Simulation summary

Ta₇Nb₂Te in #14 by r2SCAN -> heat of formation -0.06 eV atom⁻¹
NaSr3AlAs2Se2 in P2/m by r2SCAN+rVV10 -> heat of formation -1.57 eV atom⁻¹
Li₂Pb₃Cl₈ in #12, NM calculation by HSEsol -> heat of formation -1.41 eV atom⁻¹
Pt₂Zr₅N₄ in #164 by r2SCAN -> heat of formation -1.56 eV atom⁻¹
Hf15N16 in Im-3m by r2SCAN -> heat of formation -1.89 eV atom⁻¹
Ir₉O in #12 by r2SCAN -> heat of formation 0.09 eV atom⁻¹
Re₃Co in #166 by r2SCAN -> heat of formation 0.02 eV atom⁻¹
Sc₂Pt₈Si₃Bi₂ in #64 by r2SCAN -> heat of formation -0.73 eV atom⁻¹
Sc₂ON in #141 by r2SCAN -> heat of formation -2.76 eV atom⁻¹
Ba3V6O17(O2) in P1 by r2SCAN0 -> heat of formation -2.73 eV atom⁻¹
Sm₂Mg₂NiCuBi₄ in #25 by HSE06+D3 -> heat of formation -0.61 eV atom⁻¹
Na2Ta2WS6 in Cmc21 by r2SCAN -> heat of formation -1.28 eV atom⁻¹